Computed values

r²SCAN, harmonic gives monoclinic SrY2Zr6N9 (C2/m) (element: Sr) a root-mean-square displacement of Sr along one axis at 298 K by r2SCAN of 0.056 Å.